Computed values

Sn4GaZnCo6 (P6/mmm, no. 191); PBEsol; atomic volume: 15.7 Å3/atom